3C-silicon carbide, Rh$_{Si}$ center, lowest-energy configuration for each charge state / HSE06 hybrid DFT (remark: not checked against measurements) / relaxation volume (charge +1, Fermi level at the valence band top): 4.1 Å³ / relaxation volume (charge +1, Fermi level at the conduction band bottom): 3.7 Å³ / slope of the formation energy with tensile biaxial strain in the (001) plane (charge +1, Fermi level at the valence band top): -78 meV/% / slope of the formation energy with tensile strain under uniaxial stress along [110] (charge +1, Fermi level at the valence band top): -41 meV/%
diamond cubic silicon, C$_{i}$–Ga$_{Si}$ center, lowest-energy configuration for each charge state / DD-r²SCAN / relaxation volume (charge -1, Fermi level at the valence band top): 9.9 Å³ / relaxation volume (charge -1, Fermi level at the conduction band bottom): 12.6 Å³ / slope of the formation energy with tensile biaxial strain in the (001) plane (charge -1, Fermi level at the valence band top, minimum over orientations): -170 meV/% / slope of the formation energy with tensile biaxial strain in the (001) plane (charge -1, Fermi level at the valence band top, maximum over orientations): 108 meV/% / slope of the formation energy with tensile strain under uniaxial stress along [110] (charge -1, Fermi level at the valence band top, minimum over orientations): -117 meV/% / slope of the formation energy with tensile strain under uniaxial stress along [110] (charge -1, Fermi level at the valence band top, maximum over orientations): 111 meV/%
baddeleyite-type hafnium oxide, C$_{i}$ center, lowest-energy configuration for each charge state / r2SCAN meta-GGA (remark: not checked against measurements) / relaxation volume (charge +4, Fermi level at the valence band top): 0.0 Å³ / relaxation volume (charge +4, Fermi level at the conduction band bottom): 3.5 Å³ / slope of the formation energy with tensile biaxial strain in the (001) plane (charge +4, Fermi level at the valence band top): -97 meV/% / slope of the formation energy with tensile strain under uniaxial stress along [100] (charge +4, Fermi level at the valence band top): 168 meV/%